Calculated properties

r2SCAN shifted to the HSE06 gap run on Sr2ScO3Cl (P4/nmm) finished: ordinary-ray index of refraction at a wavelength of 589 nm = 1.88, refractive index along the c axis at 589 nm = 1.90
r²SCAN run on HfIn₂F₆ (P3̄m1) finished: mean atomic volume = 21 Å³/atom
r²SCAN run on Rh₄Sr₂Ge₃Sb (P4̄m2) finished: resistivity–mean free path product along the worst axis = 60.1 ×10⁻¹⁶ Ω m²
r²SCAN run on RhCo₂Zr₃ (P4/mmm) finished: mean Bader basin volume V_Bader of Zr = 14.2 Å^3, mean Bader basin volume V_Bader of Co = 18.6 Å^3, mean Bader basin volume V_Bader of Rh = 21.8 Å^3
r²SCAN run on AlPt₂Pa (P6₃/mmc) finished: number of electrons in occupied 6d states per Pa atom = 3.2, EF-referenced center of mass of the occupied Pa 6d partial DOS = -3.38 eV, number of electrons in occupied 5f states per Pa atom = 1.6, EF-referenced center of mass of the occupied Pa 5f partial DOS = -1.73 eV, number of electrons in occupied 5d states per Pt atom = 8.8, EF-referenced center of mass of the occupied Pt 5d partial DOS = -4.19 eV
r²SCAN run on SnZnNi₆ (P6̄m2) finished: Fermi-level density of states g(EF) in the presence of SOC = 0.69 per eV per atom
r2SCAN+rVV10 run on C₁₇H₁₅ClO (P1̄) finished: unsigned quadrupole coupling constant (QCC) of Cl = 67.0 MHz, highest-frequency Cl NQR line = 33.6 MHz
r²SCAN run on TaIrO₄ (I4₁md) finished: E(VB) − E(VB−1) = 0.64 eV
HSE run on TiFeCs₂S₄ (Fddd) finished: calculated bandgap = 2.1 eV
r²SCAN run on RbCdN₃O₆ (R3) finished: shortest N–O bond length = 1.24 Å, shortest Cd–O bond length = 2.43 Å, shortest Rb–O bond length = 3.05 Å
r2SCAN+SOC run on GaBiBa₂O₆ (R3̄m) finished: VB spin splitting = 0.00 meV, k-linear spin-splitting coefficient of the valence band = 0.00 eV Å, conduction-electron spin splitting = 0.00 meV, SOC-induced spin-splitting parameter α (conduction band) = 0.00 eV Å
r²SCAN run on NbScB₄ (Immm) finished: resistivity–mean free path product along the worst axis = 21.1 ×10⁻¹⁶ Ω m²